1. Al2Ge in P63/mmc: rVV10 ΔHf 0.2 eV per atom
2. AgCdAlS3 in Cm: TASK (remark: doubtful) directionally averaged hole effective mass (harmonic mean) 1.298 mₑ
3. ordered Al1.75In0.25O3 in Pm: PBEsol electron effective mass m* 0.41 mₑ
4. Ag2C in Fm-3m: HISS electronic density of states near the Fermi level (within about 0.4 eV) 0.438 states/eV per atom